DFT results

Task: estimate the HISS result for the S_O defect in baddeleyite-type HfO₂ (O site, CN = 3 (Hf), d_avg = 2.08 Å, M = 0 μB (q = +4), 1 μB (q = +3), metastable at q = +3) (remark: it has rearranged away from the named sites; the same atoms are lower as another defect; one charge is never the lowest (negative U)).
Answer: mass-weighted displacement ΔQ between the charge states (+4/+3) 5.41 amu^½ Å and largest displacement of an atom between the charge states (+4/+3) 0.59 Å

Task: estimate the r²SCAN result for Re on Si's site in β-Si3N4 [P63/m] (net spin 1 μB at charge 0 and 0 μB at charge -1).
Answer: mass-weighted displacement ΔQ between the charge states (0/-1) 1.68 amu^½ Å and largest displacement of an atom between the charge states (0/-1) 0.10 Å

Q: What does r²SCAN give for the Sb_Al defect in alpha-Al₂O₃ (spin-polarized, total moment 0 μB at charge state +2 and 1 μB at charge state +1) (remark: one charge is never the lowest (negative U))?
A: The mass-weighted displacement ΔQ between the charge states (+2/+1) is 2.31 amu^½ Å and the largest displacement of an atom between the charge states (+2/+1) is 0.19 Å.

Task: estimate the DD-r²SCAN result for the Ta_Si defect in 4H-SiC (at the k site of Si, total magnetic moment 1 μ_B for q = 0 and 2 μ_B for q = -1).
Answer: mass-weighted displacement ΔQ between the charge states (0/-1) 2.03 amu^½ Å and largest displacement of an atom between the charge states (0/-1) 0.14 Å

Q: What does r²SCAN give for As on Si's site next to C on Si's site in diamond cubic Si [Fd-3m] (net spin 0 μB at charge +1 and 1 μB at charge 0) (remark: the pair isn't bound at some charges)?
A: The mass-weighted displacement ΔQ between the charge states (+1/0) is 3.40 amu^½ Å and the largest displacement of an atom between the charge states (+1/0) is 0.50 Å.

Task: estimate the HISS result for Li on Zn's site next to a vacancy of O in InGaZnO4 [P2/m] (with its cations ordered, on the O site with 3 In + 1 Zn neighbours at a mean 2.12 Å, net spin 0 μB at charge +1 and 1 μB at charge 0, in a metastable form at charge +1) (remark: one charge is never the lowest (negative U)).
Answer: mass-weighted displacement ΔQ between the charge states (+1/0) 4.42 amu^½ Å and largest displacement of an atom between the charge states (+1/0) 0.21 Å

Q: What does DD-r²SCAN give for the Te_O defect in α-quartz SiO₂ (spin-polarized, total moment 1 μB at charge state +3 and 2 μB at charge state +2) (remark: it has rearranged away from the named sites; an unsure charge correction)?
A: The mass-weighted displacement ΔQ between the charge states (+3/+2) is 8.57 amu^½ Å and the largest displacement of an atom between the charge states (+3/+2) is 0.60 Å.

Q: What does HSE give for W on Ga's site in wurtzite GaN [P63mc] (net spin 1 μB at charge +2 and 2 μB at charge +1)?
A: The mass-weighted displacement ΔQ between the charge states (+2/+1) is 1.31 amu^½ Å and the largest displacement of an atom between the charge states (+2/+1) is 0.09 Å.

Task: estimate the HSE result for an O-site vacancy near the SiO₂ (nitrided)/SiC (4H, polar faces) interface (depth 5.4 Å in a-SiO₂ from interface 2, C-face 4H-SiC(0001̄)/nitrided SiO₂, site bound to 2 Si) (remark: one site in one model; a lower state of another sort isn't counted; not converged with the cell's size; this method missed its lab check; includes rebonding).
Answer: mass-weighted displacement ΔQ between the charge states (+2/0) 9.8 amu^½ Å

Q: What does HSE give for an O vacancy near the interface of monoclinic ZrO₂(001) on amorphous SiO₂ (a-SiO₂ side, 4.9 Å from interface 1, site with 2 Si nearest neighbors) (remark: one site in one model; this method missed its lab check; includes rebonding)?
A: The mass-weighted displacement ΔQ between the charge states (+2/0) is 13.5 amu^½ Å.

Q: What does r²SCAN give for the V_N defect in sinoite (Si₂N₂O) (spin-polarized, total moment 0 μB at charge state -1 and 1 μB at charge state -2)?
A: The mass-weighted displacement ΔQ between the charge states (-1/-2) is 1.52 amu^½ Å and the largest displacement of an atom between the charge states (-1/-2) is 0.12 Å.

Q: What does HSE give for the Si_Al defect in wurtzite AlN [P6₃mc] (spin-polarized, total moment 1 μB at charge state 0 and 0 μB at charge state -1) (remark: one charge is never the lowest (negative U))?
A: The mass-weighted displacement ΔQ between the charge states (0/-1) is 2.64 amu^½ Å and the largest displacement of an atom between the charge states (0/-1) is 0.43 Å.

Task: estimate the HSE result for S on O's site in MgO [Fm-3m] (net spin 0 μB at charge +2 and 1 μB at charge +1).
Answer: mass-weighted displacement ΔQ between the charge states (+2/+1) 4.58 amu^½ Å and largest displacement of an atom between the charge states (+2/+1) 0.79 Å

Q: What does HSE give for the Hg_Si defect in zinc-blende SiGe (ordered alloy, total magnetic moment 2 μB for q = 0 and 1 μB for q = -1) (remark: the spin is unsure)?
A: The mass-weighted displacement ΔQ between the charge states (0/-1) is 2.29 amu^½ Å and the largest displacement of an atom between the charge states (0/-1) is 0.10 Å.

Task: estimate the r²SCAN result for the V_As defect in cubic GaAs (spin-polarized, total moment 1 μB at charge state 0 and 0 μB at charge state -1) (remark: one charge is never the lowest (negative U)).
Answer: mass-weighted displacement ΔQ between the charge states (0/-1) 10.69 amu^½ Å and largest displacement of an atom between the charge states (0/-1) 0.92 Å

Q: What does HSE give for interstitial H near the interface of amorphous HfO2 on amorphous InGaZn4O7 (5.8 Å into the amorphous HfO2 from interface 2, bonded to 1 O at charge +1, bonded to 2 Hf at charge -1) (remark: one site in one model; one charge is only metastable; its depth differs with its charge; this method missed its lab check; includes rebonding)?
A: The mass-weighted displacement ΔQ between the charge states (+1/-1) is 13.1 amu^½ Å.

Task: estimate the HSE result for the V_O defect in hexagonal La₂O₃ (O site, CN = 6 (La), d_avg = 2.73 Å, M = 0 μB (q = 0), 1 μB (q = -1)) (remark: one charge is never the lowest (negative U)).
Answer: mass-weighted displacement ΔQ between the charge states (0/-1) 2.70 amu^½ Å and largest displacement of an atom between the charge states (0/-1) 0.10 Å

Task: estimate the HSE result for the Pt_Hf defect in monoclinic hafnium zirconium oxide (HfZrO₄) [Pc] (total magnetic moment 0 μB for q = -2 and 1 μB for q = -3, metastable configuration at q = -3) (remark: one charge is never the lowest (negative U)).
Answer: mass-weighted displacement ΔQ between the charge states (-2/-3) 2.40 amu^½ Å and largest displacement of an atom between the charge states (-2/-3) 0.27 Å

Q: What does HSE give for a Si-site vacancy near SiO₂ on Si(001), model #3 (site bonded to 2 O + 2 Si, 0.6 Å into Si from interface 2) (remark: one site in one model; one charge is only metastable; includes a wider rearrangement of the stack; not converged with the cell's size; this method missed its lab check; includes rebonding)?
A: The mass-weighted displacement ΔQ between the charge states (0/-1) is 8.3 amu^½ Å.

Task: estimate the HSE result for the S_Ge defect in diamond-cubic Ge (spin-polarized, total moment 0 μB at charge state +2 and 1 μB at charge state +1).
Answer: mass-weighted displacement ΔQ between the charge states (+2/+1) 0.72 amu^½ Å and largest displacement of an atom between the charge states (+2/+1) 0.02 Å

Q: What does HSE give for V_O near the interfaces of a HfO₂/SiO₂ bilayer on Si(001) (in amorphous HfO₂, 1.6 Å from the first SiO₂/HfO₂ interface (interface 2), site coordinated by 3 Hf) (remark: one site in one model; one charge is only metastable; the glass itself may hold the carrier; the defect moves or rebonds away from this site; a lower structure may be missing; this method missed its lab check; includes rebonding)?
A: The mass-weighted displacement ΔQ between the charge states (+2/+1) is 7.0 amu^½ Å.